First-principles data

Task: estimate the MVS result for RuPtAgAl [F-43m].
Answer: magnetic moment 0.25 μB per atom

Q: What does rev-vdW-DF2 give for monoclinic KSbBr₄ [C2/m, No. 12] (remark: without LO-TO splitting)?
A: The highest zone-center phonon is 168 cm⁻¹.